Computed values

| formula | space group | case | experiment | functional | remark | surface formation energy [J m⁻²] |
|---|---|---|---|---|---|---|
| Co4Nd2Ba2O11 | Pmmm, #47 | (011) face, half a plane of O termination above O | - | DFT (r2SCAN) | - | 0.9 |
| InRh2Y2 | Immm, #71 | (001) face, Y termination above Rh2In | - | DFT (r2SCAN) | - | 1.3 |
| CoSmSi2 | Cmcm, #63 | (010) face, Si termination above Sm | - | DFT (r2SCAN) | - | 1.7 |
| langasite-type Zn3La3Ge2SbO14 | - | (10-10) face, O termination above La | - | DFT (r2SCAN) | - | 0.8 |
| Ga2Rh3Ni | P-3m1, #164 | (10-10) face, RhGa termination above NiRh | - | DFT (r2SCAN) | - | 2.1 |
| Ba3SiS5 | Pnma, #62 | (010) face, Ba termination above S | - | r2SCAN+rVV10 | - | 0.6 |
| LiBa2Cu3O6 | Fmmm | (001) surface, ending in half a plane of Ba over 2 O | - | DFT (r2SCAN) | - | 0.8 |
| Y3Rh | Pnma | (100) surface, ending in 2 Y over Rh | - | DFT (r2SCAN) | - | 1.2 |
| dhcp lanthanum metal | - | (10-12) face, La termination above 2 La | - | DFT (r2SCAN) | - | 0.8 |
| MoW | Cmmm, #65 | (010) face, MoW termination above MoW | - | DFT (r2SCAN) | - | 3.3 |
| Au2BaP4 | Fddd, #70 | (012) face, Au termination above P | - | DFT (r2SCAN) | - | 0.6 |
| Tl5Sm3 | Cmcm, #63 | (110) face, Tl termination above Tl and 2 Sm | - | DFT (r2SCAN) | - | 0.8 |
| LaMnNiGe2 | I-4m2 | (001) surface, ending in half a plane of La over Ge | - | DFT (r2SCAN) | - | 1.4 |
| RhRuS4 | P21/c | (001) surface, ending in 2 S over RhRu | - | DFT (r2SCAN) | - | 0.7 |
| Li3TaO4 | P2/c | (11-1) surface, ending in Li2O over LiO, 2 O, LiTa, 2 O, Ta and LiO | - | DFT (r2SCAN) | - | 0.8 |
| AgSb2F12 (silver(II) hexafluoroantimonate) | P-1, #2 | (001) face, F termination above F and SbF | - | r2SCAN+rVV10 | The electron affinity lies outside the usual range, so it may be wrong | 0.1 |
| MgSrB2O5 | P21/c, #14 | (100) face, O termination above O and MgB | - | DFT (r2SCAN) | - | 0.6 |
| InHfCu2 | Fm-3m, #225 | (111) face, half a plane of In termination above Cu | - | DFT (r2SCAN) | - | 1.7 |
| C15 yttrium dialuminide | - | (100) face, half a plane of Y termination above 2 Al | - | DFT (r2SCAN) | - | 1.5 |
| Ho2Sn2O7 (holmium tin oxide) | Fd-3m, #227 | (110) face, half a plane of O termination above half a plane of HoSn, half a plane of O and HoSnO3 | - | DFT (r2SCAN) | - | 1.4 |
| Nb3MgO8 | Cm, #8 | (010) face, half a plane of Nb3MgO8 termination above Nb3MgO8 | - | DFT (r2SCAN) | - | 0.9 |
| CsVO5Se | P21, #4 | (100) face, Cs termination above O, O, half a plane of O, V and Se | - | DFT (r2SCAN) | - | 0.3 |
| RhSi3P3 | P21, #4 | (001) face, P termination above SiP | - | DFT (r2SCAN) | - | 1.2 |
| BaRh2P4O14 | P-1, #2 | (001) face, O termination above O | - | DFT (r2SCAN) | - | 0.8 |
| NiAs2O6 | P-31m, #162 | (0001) face, half a plane of Ni termination above 3 O | - | r2SCAN+U | - | 0.9 |
| Sn3AuSr3 | C2/m, #12 | (20-1) face, Sr termination above Sr2Sn | - | DFT (r2SCAN) | - | 0.5 |
| PBr7 (tetrabromophosphonium tribromide) | Pnma, #62 | (110) face, Br termination above half a plane of Br, Br, P, half a plane of Br, 2 Br and Br | - | r2SCAN+rVV10 | - | 0.2 |
| GeAs2Te4 | R-3m | (10-110) surface, ending in Te over As | - | r2SCAN+rVV10 | - | 0.3 |
| BaLaPt2Zn2 | P-3m1 | (10-10) surface, ending in PtZn over BaLa | - | DFT (r2SCAN) | - | 0.9 |
| V | Im-3m | (211) surface, ending in half a plane of V over V | V (bcc, Im-3m): mean surface energy 2.5 J/m² | DFT (r2SCAN) | - | 2.9 |
| Y2GeO5 | C2/c | (20-1) surface, ending in O over O | - | DFT (r2SCAN) | - | 1.0 |
| C5H10CuO6 | P21, #4 | (100) face, H (out of CuH2) termination above O (out of CO), H (out of HO), O (out of HO), HO, C (out of CO), O, H, CuH (out of CuH2) and H | - | r2SCAN+rVV10 | - | 0.4 |